Ba2Sc2O5 (Ima2)
functional: r2SCAN+rVV10
crystal density: 5.08 g cm⁻³
energy above the convex hull of competing phases: 41 meV/atom
cohesive energy per atom: 6.48 eV per atom

SrCaNi2Zn2 (Pmc21)
functional: DFT-r2SCAN
bulk modulus K: 53 GPa